rev-vdW-DF2 gives adsorbed Si2H6 on the mixed Co/Si-terminated (100) surface of CoSi with an ethylcyclopentadienyl (EtCp) precoverage of 1.9 per nm² (1.56 nm² cell) (remark: it may split as it lands) a shortest Si–Co bond length between adsorbate and surface of 2.30 Å, a shortest H–Co bond length between adsorbate and surface of 1.51 Å, a longest Si-H bond length in the adsorbate of 1.84 Å and a d_Si–Si of the adsorbed species of 2.40 Å.